First-principles data

compound & symmetry & system & method & E$_{vac}$ − E$_{F}$ [eV] \\
\hline
orthorhombic HfWRe & No. 63 & (010) slab & r2SCAN & 4.6 \\
hexagonal LaPd$_{5}$ & No. 191 & (11$\bar{2}$1) slab & r2SCAN & 4.3 \\